DFT results

* tetragonal CuO<sub>20</sub>Ru<sub>4</sub>Sr<sub>10</sub> in I4/m, #87: DFT (r2SCAN) site moments (Cu) 0.65 μB